{"compound": "an N dangling bond (backed by three Si) near the interface of Si3N4 on Si(111)", "system": "5.2 Å into the amorphous Si3N4 from interface 1, total charge 0, reaction: N-H → bare N + H on a nearby anion", "method": "r2SCAN + harmonic transition-state theory", "remark": "one path at one site in one model; only H's modes are counted; no tunnelling; not checked against measurements", "kinetic isotope effect on the forward rate, hydrogen over deuterium (at 125 °C)": 3.9, "kinetic isotope effect on the forward rate, hydrogen over deuterium (at 400 °C)": 2.4, "kinetic isotope effect on the reverse rate, hydrogen over deuterium (at 125 °C)": 3.7, "kinetic isotope effect on the reverse rate, hydrogen over deuterium (at 400 °C)": 2.3}